DFT results

DFT-r2SCAN gives the a-LaTaO4/4H-SiC insulator-semiconductor interface (remark: a learned potential made the glass) a volumetric mass density of the gate dielectric of 6.99 g/cm3 and a high-frequency dielectric constant of the insulator of 4.05.